Calculated properties

compound; symmetry; theory; remark; result
orthorhombic SnSi3C4; Pmm2; r2SCAN+D3(BJ); -; formation enthalpy 0.0 eV/atom
tetragonal TaW2; I4/mmm; PET-OMat-S (machine-learned potential); without LO-TO splitting; highest-frequency Γ mode without LO–TO splitting 204 cm-1